Calculated properties

DFT-r2SCAN run on CsBe4(BO3)3 in Pnma finished: first-neighbor distance r(B–O) = 1.34 angstrom, first-neighbor distance r(Be–O) = 1.58 angstrom, first-neighbor distance r(Cs–O) = 3.09 angstrom